Calculated properties

AgBiC2O6 (C2/c) by DFT-r2SCAN (remark: without LO-TO splitting) -> top zone-centre optical mode 1545 cm⁻¹
BaS3 (P-421m) by r²SCAN+rVV10 and r²SCAN -> electron–LO-phonon coupling constant αe 1.80, binding energy of the electron polaron 41 meV, effective mass of the electron polaron 0.90 m_e, Fröhlich coupling constant α for holes 2.42, hole polaron stabilization energy 56 meV, polaron effective mass mp* (holes) 2.3 m_e
Hf2N2Rh (I4/mmm) by DFT-r2SCAN -> plasma frequency ωp 5.3 eV, Fermi-surface rms of the electron group velocity 0.71 ×10⁶ m/s, spin-summed Fermi-level DOS 0.26 per eV per atom, λe-ph 0.35, electron–phonon transport coupling constant λtr 0.46, phonon energy at which the cumulative transport electron-phonon coupling reaches half its total 18 meV
MnNiO7P2 (C2) by r²SCAN+U -> one-dimensional r.m.s. amplitude of vibration of nickel atoms at 298 K 0.076 Å, one-dimensional r.m.s. amplitude of vibration of manganese atoms at 298 K 0.101 Å, one-dimensional r.m.s. amplitude of vibration of phosphorus atoms at 298 K 0.068 Å, one-dimensional r.m.s. amplitude of vibration of oxygen atoms at 298 K 0.095 Å
MnO3S (R-3) by r²SCAN+U (remark: without LO-TO splitting) -> top zone-centre optical mode 979 cm⁻¹
B3Ba3GaO9 (R-3) by DFT-r2SCAN -> vibrational contribution to the free energy at 50 K 86 meV per atom, vibrational contribution to the free energy at 100 K 84 meV per atom, vibrational contribution to the free energy at 200 K 74 meV per atom, vibrational contribution to the free energy at 298 K 58 meV per atom, vibrational contribution to the free energy at 600 K -26 meV per atom, vibrational contribution to the free energy at 1000 K -188 meV per atom
AgO9P3 (C2221) by DFT-r2SCAN (remark: without LO-TO splitting) -> top zone-centre optical mode 1186 cm⁻¹
AlH6Pr (R-3m), electron carriers by r²SCAN + SOC -> largest ratio of power factor to scattering time at 300 K 14 ×10¹⁰ W/(m K² s), largest ratio of power factor to scattering time at 600 K 47 ×10¹⁰ W/(m K² s), largest ratio of power factor to scattering time at 900 K 92 ×10¹⁰ W/(m K² s)
Ge2SiSe4 (P21/c) by r²SCAN and r²SCAN+rVV10 -> high-frequency dielectric constant 8.06, ionic dielectric constant 13.3, optical index n 2.84, optical birefringence 0.497, reflectivity below the band gap 0.229, electronic polarizability volume 30.2 Å³ per formula unit
Ba2HfN4Zr (P4mm) by DFT-r2SCAN (remark: signs depend on the cell's orientation) -> second-order nonlinear coefficient d33 8.90 pm/V, second-order nonlinear coefficient d31 -4.56 pm/V
VO3 (C2/m) by r²SCAN+rVV10 -> vibrational contribution to the free energy at 50 K 77 meV per atom, vibrational contribution to the free energy at 100 K 74 meV per atom, vibrational contribution to the free energy at 200 K 63 meV per atom, vibrational contribution to the free energy at 298 K 45 meV per atom, vibrational contribution to the free energy at 600 K -46 meV per atom, vibrational contribution to the free energy at 1000 K -219 meV per atom
GeO8Sn3 (Immm), free holes by HSE06 + SOC -> Seebeck coefficient (1e+18 cm⁻³ doping, 300 K) 543 μV K⁻¹, Seebeck coefficient (1e+19 cm⁻³ doping, 300 K) 346 μV K⁻¹, Seebeck coefficient (1e+20 cm⁻³ doping, 300 K) 163 μV K⁻¹, Seebeck coefficient (1e+21 cm⁻³ doping, 300 K) 48 μV K⁻¹